Computed values

BaZnGa2Al (I-4m2), -1% uniaxial strain along [001] by DFT-PBEsol → lowest optical-branch frequency at the BZ center (negative for an imaginary mode) 71.53 1/cm
Ni3Al (Fm-3m) by DFT-r2SCAN → lowest optical-branch frequency at the BZ center (negative for an imaginary mode) 193.5 1/cm
Lu<sub>4</sub>S<sub>3</sub>O<sub>4</sub> (Amm2) by DFT-r2SCAN → lowest optical-branch frequency at the BZ center (negative for an imaginary mode) 82.81 1/cm, average electronic part of the relative permittivity 5.809, zero-frequency electronic refractive index (directional average) 2.410
WGe (P2<sub>1</sub>3) by DFT-r2SCAN → lowest optical-branch frequency at the BZ center (negative for an imaginary mode) 82.41 1/cm
YCuTl<sub>5</sub> (P4/mmm), constrained to the YCuIn<sub>5</sub> lattice by DFT-r2SCAN → lowest optical-branch frequency at the BZ center (negative for an imaginary mode) 47.71 1/cm
VNi<sub>2</sub>Sn (Fm-3m), constrained to the NbNi<sub>2</sub>Sn lattice by PET-OMat-S (machine-learned potential) → lowest optical-branch frequency at the BZ center (negative for an imaginary mode) 69.98 1/cm
K<sub>2</sub>AgRhH<sub>6</sub> (P-3m1), constrained to the Rb<sub>2</sub>AgRhH<sub>6</sub> lattice by HISS → lowest optical-branch frequency at the BZ center (negative for an imaginary mode) -30.88 1/cm
GdMnCo<sub>4</sub> (F-43m) by SevenNet-0 (machine-learned potential) (remark: not the ground state) → lowest optical-branch frequency at the BZ center (negative for an imaginary mode) 92.76 1/cm
Pb<sub>3</sub>ZnS<sub>4</sub> (Amm2) by MACE-MPA-0 (machine-learned potential) → lowest optical-branch frequency at the BZ center (negative for an imaginary mode) -93.60 1/cm
TaMoW<sub>8</sub> (P-1) by PET-MAD-S 1.6 (machine-learned potential) → lowest optical-branch frequency at the BZ center (negative for an imaginary mode) 120.7 1/cm
FeNi2Te4 (C2/m), at 2.5 GPa by DFT-PBEsol → lowest optical-branch frequency at the BZ center (negative for an imaginary mode) 57.55 1/cm
LaTaO4 (I41/a), +1.2% biaxial strain in the (001) plane by DFT-HSE06 → lowest optical-branch frequency at the BZ center (negative for an imaginary mode) 74.47 1/cm